| Compound | Symmetry | Case | measured | Theory | Remark | Result |
|---|---|---|---|---|---|---|
| orthorhombic CdZn7Se2Te6 | Pmm2, orthorhombic | +1.6% biaxial strain parallel to (010) | - | HSEsol | - | calculated band gap 1.61 eV |
| HfZrAsP | R3m | - | - | PET-OMAD-S (machine-learned potential) | - | cell volume per atom 18.7 Å³/atom |
| cubic MgIn3O | Pm-3m, cubic | - | - | HSE | without LO-TO splitting | highest optical phonon frequency at Γ 129 cm^-1 |
| monoclinic SrCaCoAl | Cm, monoclinic | - | - | HSE12 | - | calculated band gap 0.00 eV |
| tetragonal YBiV2O8 | I-4m2, tetragonal | - | - | r²SCAN | - | E_form -2.74 eV atom⁻¹ |
| rhombohedral Mg4S5O3 | R3, rhombohedral | - | - | GGA-PBEsol | - | bulk modulus B 80 GPa |
| tetragonal Zr2P | P4/nmm, tetragonal | - | - | r²SCAN | - | unit-cell parameter a 3.847 Å; cell length c 7.543 Å; density 6.348 g/cm^3; avg. NN distance rNN 2.732 Å; average nearest-neighbor distance around P (CN = 9) 2.802 Å |
| hexagonal Sc3Al4Ge2 | P-62m, hexagonal | using the Y3Al4Ge2 cell parameters | - | GGA-PBEsol | - | electronic density of states near the Fermi level (within about 0.2 eV) 0.584 states/eV per atom |
| Z phase (NbCrN) | - | uniaxially strained by +1% along [001] | - | MACE-MPA-0 (machine-learned potential) | without LO-TO splitting | highest optical phonon frequency at Γ 529 cm^-1 |
| rhombohedral NiPt | R-3m, rhombohedral | - | - | EAM (force field) | without LO-TO splitting | highest optical phonon frequency at Γ 255 cm^-1 |
| tetragonal CsMg4PAs2 | P4/mmm, tetragonal | - | - | r²SCAN | - | directionally averaged hole effective mass (harmonic mean) 1.004 m0 |
| RhSc3S6 | R-3 | - | - | GGA-PBEsol | doubtful | average ε∞ 14.88; polarization-averaged long-wavelength refractive index 3.858 |
| B2 NiMn | Pm-3m, cubic | uniaxially strained by -1.6% along [110] | - | HSE | without LO-TO splitting | highest optical phonon frequency at Γ 266 cm^-1 |
| monoclinic TiCr5 | C2/m, monoclinic | - | - | HSE | - | softest optical mode frequency at q = 0 (negative if unstable) 195.2 cm^-1 |
| cubic double perovskite Sr2AlNbO6 | - | - | - | GGA-PBEsol | - | ν_VRH 0.242; longitudinal wave velocity of the polycrystalline aggregate 7.734 km/s; polycrystalline transverse sound velocity 4.513 km/s; ΘD (elastic) 656.3 K |
| tetragonal ZnBeSe2 | I-42d, tetragonal | - | - | GGA-PBEsol | - | average ε∞ 6.708; polarization-averaged long-wavelength refractive index 2.590; birefringence (ne − no) -0.036 |
| AgIn2PSe2 | I-4m2 | +1% biaxial strain in the (001) plane | - | PET-MAD-S 1.6 (machine-learned potential) | without LO-TO splitting | highest optical phonon frequency at Γ 306 cm^-1 |
| trigonal TaWMo2S8 | P3m1, trigonal | +1% biaxial strain parallel to (0001) | - | r2SCAN+D3(BJ) | - | perpendicular strain ε⊥ along the (0001) normal -0.321 % |
| CdI2-type HfS2 | - | - | band gap = 1.96 eV (indirect) | rVV10 | - | calculated band gap 0.98 eV |
| tetragonal PbPO2Br | I4mm, tetragonal | - | - | SCAN | - | cell volume per atom 17.3 Å³/atom |
| orthorhombic Al4P3As | Pmm2, orthorhombic | - | - | PBEsol+D3 | - | electron effective mass 0.29 m0 |
| trigonal Ca2NH | P-3m1, trigonal | - | - | GGA-PBEsol | - | softest optical mode frequency at q = 0 (negative if unstable) 181.3 cm^-1 |
| tetragonal NbZn3Pt4 | I4/mmm, tetragonal | - | - | HSE | - | cell volume per atom 14.9 Å³/atom |
| monoclinic Na2CdSiSe2Te2 | C2, monoclinic | - | - | r²SCAN | - | E_form -0.74 eV atom⁻¹ |
| Cd2ZnSeTe2 | I-4m2 | +1.2% shear strain between [001] and [100] | - | HSE | without LO-TO splitting | highest optical phonon frequency at Γ 186 cm^-1 |
| ScInN2 | R-3m | +0.75% biaxial strain in the (0001) plane | - | HSE | - | calculated lowest direct bandgap 2.633 eV |
| tetragonal Zn3Al2 | I4/mmm, tetragonal | - | - | DFT-LDA | doubtful: it includes the strain energy of another functional's geometry | E_form 0.03 eV atom⁻¹ |
| tetragonal SrCdZnSi2 | I-4m2, tetragonal | - | - | SevenNet-l3i5 (machine-learned potential) | - | cell volume per atom 21.2 Å³/atom |
| TiPt2S3Se3 | P3m1 | -3% biaxial strain in the (0001) plane | - | r2SCAN+D3(BJ) | - | unit-cell parameter a 3.474 Å; cell length c 17.33 Å; density 7.071 g/cm^3; avg. NN distance rNN 2.425 Å; smallest first-neighbour distance of sulfur 2.380 Å; longest S bond length in the first coordination shell 2.409 Å |
| trigonal Ga4Sb3As | P3m1, trigonal | - | GaAs0.25Sb0.75 (alloy, F-43m): thermal conductivity = 0.058 W/(cm K) (ceramic, 300 K, total, hot pressed) | GGA-PBEsol | metallic, and in good metals electrons carry most of the heat; the lattice part leaves out scattering by electrons, so may be too high | softest optical mode frequency at q = 0 (negative if unstable) 36.16 cm^-1; isotropic average of the lattice thermal conductivity tensor at room temperature 16.25 W/(m·K); phonon thermal conductivity perpendicular to the c-axis at room temperature 17.43 W/(m·K); c-axis phonon thermal conductivity κph at room temperature 13.90 W/(m·K); directionally averaged lattice thermal conductivity at room temperature without isotope scattering 16.55 W/(m·K) |
| MgHg3S4 | P3m1 | +2.25% shear strain between [1-100] and [0001] | - | HSE | without LO-TO splitting | highest optical phonon frequency at Γ 349 cm^-1 |
| Ca4P2ClBr | P2/m | on the lattice of Sr4P2ClBr | - | r²SCAN | - | softest optical mode frequency at q = 0 (negative if unstable) -44.69 cm^-1; average ε∞ 4.586; polarization-averaged long-wavelength refractive index 2.142 |